{"compound": "Rb6Zn3PTe5", "space_group": "P1", "system": "middle pair", "method": "DFT (LDA)", "net spin magnetic moment per cell [μ_B]": 2, "max. atomic spin moment m_s [μ_B]": 0.775}
{"compound": "Eu2GeSe4", "space_group": "P21", "system": "La substituting for Eu (site 1 of 2), 1 in 8", "method": "hybrid DFT (HSE06)", "max. atomic spin moment m_s [μ_B]": 6.948}
{"compound": "Mg2ZrRh", "space_group": "P4mm", "system": "neutral Mg vacancy (13-fold site), 32-atom cell, from the pure elements", "method": "MS0", "remark": "doubtful: it includes the strain energy of another functional's geometry", "formation energy [eV]": 1.84}
{"compound": "La5AlSe8", "space_group": "I-4", "system": "neutral Se vacancy (site 2 of 2), 28-atom cell", "method": "DFT-PBEsol", "avg. 1NN radial relaxation around the defect (+ outward, − inward) [Å]": -0.008, "largest host-atom relaxation distance [Å]": 0.199}
{"compound": "scheelite-type calcium molybdate", "system": "Ta_Mo defect, substitution level 1/8", "method": "hybrid DFT (HSE06)", "net spin magnetic moment per cell [μ_B]": 1}
{"compound": "Al3 Pd4 Ti1(112̄0)", "space_group": "R3̄m", "system": "6.5 Å thick film", "method": "DFT-PBEsol", "density of electronic states g(E) within roughly 0.2 eV on either side of the Fermi level [states/eV per atom]": 0.550}
{"compound": "As1 Ga1 Hf4 N2", "space_group": "P6̄m2", "method": "DFT-PBEsol", "lattice parameter a [Å]": 3.278, "unit cell dimension c [Å]": 12.94}
{"compound": "titanium monosilicide (TiSi)", "space_group": "Cmmm", "system": "neutral V_Si defect, 32-atom host supercell, Ti-rich regime", "method": "DFT (r2SCAN)", "formation energy [eV]": 0.80}
{"compound": "ordered Mg₀.₂₅Cd₀.₇₅S₀.₂₅Te₀.₇₅", "space_group": "P3m1", "system": "Se_S defect, substitution level 1/4", "method": "hybrid DFT (HSE06)", "computed maximum gap around the Fermi energy [eV]": 1.630, "computed HOMO-LUMO gap [eV]": 1.630}
{"compound": "Co2Pd4Ni5", "space_group": "C2/m", "method": "MACE-MPA-0 (machine-learned potential)", "bulk modulus K [GPa]": 188}
{"compound": "FeCoNi2", "space_group": "P-3m1", "system": "(11-20) surface, 7.4 Å film", "method": "hybrid DFT (HSE06)", "max. atomic spin moment m_s [μ_B]": 3.427}
{"compound": "CdGa4P4S", "space_group": "Cm", "system": "Ge substituting for Ga (site 2 of 4), 1 in 12", "method": "DFT (r2SCAN)", "lattice parameter a [Å]": 6.763, "cell length b [Å]": 3.906, "unit cell dimension c [Å]": 16.27, "average of the 4 shortest interatomic distances from the doping site [Å]": 2.408, "relative change in volume per atom [%]": 0.781}